compound, case, theory, remark, result
SiH2(NMe2)2 adsorbed on amorphous SiO2 with 4.1 OH per nm², "molecular adsorbate, areal density 0.69 nm⁻²", r2SCAN+rVV10, "one small patch, and a learned potential made the glass; the surface is metastable, as it has a lower form", "minimum H-bond length, surface O-H···N (H···acceptor distance) 1.51 Å; largest change in Si–N bond distance upon adsorption 0.069 Å; largest change in C–N bond distance upon adsorption 0.028 Å; largest change in Si–H bond distance upon adsorption -0.011 Å"
SiHF3/Ir(111), -, r2SCAN+rVV10//rev-vdW-DF2, the same calculation in rev-vdW-DF2 missed its lab check on binding energies, free energy of adsorption with harmonic vibrational contributions at 200 °C and 10 Pa 0.76 eV; free energy of adsorption with harmonic vibrational contributions at 300 °C and 10 Pa 0.97 eV; free energy of adsorption with harmonic vibrational contributions at 400 °C and 10 Pa 1.18 eV
the reaction CHCHCCCH* → CHCCCH* + CH* on Si-terminated IrSi(011) (axes b < a < c), -, optB88-vdW//rev-vdW-DF2, the same calculation in rev-vdW-DF2 missed its lab check, forward activation barrier from the adsorbed reactant 1.84 eV
protolytic elimination of CH3CHCH2 from Rh(CH2CHCH2)3 + HCOOH to form Rh(CH2CHCH2)2(HCOO) in the gas phase, -, ωB97X-D3(BJ), -, R_Rh–C (reacting bond in reactant 1) 2.13 Å; MBO of the reacting Rh–C bond in reactant 1 1.77; Hirshfeld atomic charge on rhodium in reactant 1 0.39 e; d(H–O) of the reacting bond in the second reactant 0.97 Å; Mayer bond order of the reacting H-O bond in the second reactant 0.95